{"formula": "TiAl", "sg": "P4/mmm", "case": "N trapped at a vacancy of Ti, N next to 2 Al and 3 Ti, including the vacancy's formation, N taken from NH3 with release of H2, removed Ti referred to the pure element", "xc": "DFT (r2SCAN)", "remark": "not checked against measurements; run without spin, though r2SCAN would give the crystal moments; a site further from the vacancy may bind it more", "solution energy without ZPE correction [eV]": 0.73, "E_sol (with ZPE) [eV]": 0.30}
{"formula": "unpassivated clean AlAs(110) surface", "case": "reaction Sb (adatom) + As (top layer) → Sb (top layer) + As (adatom) (an adatom's exchange into the top layer), in-plane supercell area 1.36 nm²", "xc": "r2SCAN+rVV10", "zero-point vibrational energy correction to the barrier height [eV]": -0.01, "change in the calculated reaction energy on including ZPE [eV]": 0.00}
{"formula": "a-In–Ga–Zn–O with cation ratio In:Ga:Zn = 1:2:1", "case": "Ga atom (bonded to 4 O at 1.79 to 1.90 Å) (the lower in coupling of 2 such), quenched, defect-free, sample ID 1", "xc": "r2SCAN with semicore states", "remark": "such values missed their lab check; a learned potential made the glass; the sign means little, as η is near 1", "⁷¹Ga quadrupolar coupling constant C_Q [MHz]": 19.3}
{"formula": "reaction CuI* + Al* → AlI* + Cu* on Al-terminated θ-CuAl2(001)", "xc": "rev-vdW-DF2", "remark": "the saddle is only one stage's, and another may be higher; DFT didn't follow the whole path", "Cu-I bond length in the transition state (breaking bond) [Å]": 2.50, "I-Al bond length in the transition state (forming bond) [Å]": 3.18, "rigid-slab imaginary frequency at the first-order saddle point, given as a positive number [cm⁻¹]": 19, "net Bader charge of the adsorbate at the transition state [e]": -1.05, "zero-point vibrational energy correction to the forward reaction barrier [eV]": 0.00}
{"formula": "reaction Ru(cymene)(tmm)* → Ru(CH2C(CH)CH2)(cymene)* + H* on Ru(0001) precovered with 5.0 H per nm²", "case": "1.59 nm² cell, cymene: p-cymene, tmm: trimethylenemethane", "xc": "harmonic transition-state theory on r2SCAN+rVV10//rev-vdW-DF2", "remark": "the same calculation in rev-vdW-DF2 missed its lab check on clean surfaces' barriers; the search may have missed a lower arrangement of the layer; any barrier to entering the layer is left out; may be too fast, as any rise to the separated fragments isn't counted", "log10 of the reactive sticking probability at 300 °C, assuming no blocking by the layer": 0.0}
{"formula": "2-atom Au cluster on the bare TaC(100) surface", "case": "most stable structure located, not reacted with the substrate", "xc": "r2SCAN+rVV10", "remark": "this method missed its lab check", "energy released per atom when isolated adatoms aggregate into the cluster (positive if exothermic) [eV]": 0.10, "binding energy of one atom to the rest of the adsorbed cluster, relative to an isolated adatom (positive if bound) [eV]": 0.21, "excess energy per atom relative to the bulk metal [eV]": 0.80, "cohesive energy per atom of the adsorbed cluster, including its bonding to the surface, vs. free atoms (positive = bound) [eV]": 3.02}
{"formula": "wurtzite AlN", "case": "Bi on Al's site, neutral", "xc": "HSE06 (partly with r2SCAN force constants) + T-matrix", "remark": "not checked against measurements", "resonance frequency for phonon scattering [THz]": 2.3}
{"formula": "Li5Ni3N3", "sg": "P-62m, No. 189", "xc": "LAK", "remark": "not checked against measurements", "specific Sharvin conductance, (0001) plane [×10¹⁵ S/m²]": 1.28, "specific Sharvin conductance, (10-10) plane [×10¹⁵ S/m²]": 0.111, "specific Sharvin conductance, (11-20) plane [×10¹⁵ S/m²]": 0.116, "specific Sharvin conductance, (10-11) plane [×10¹⁵ S/m²]": 1.09, "mean ballistic G/A, averaged over all planes [×10¹⁵ S/m²]": 0.651}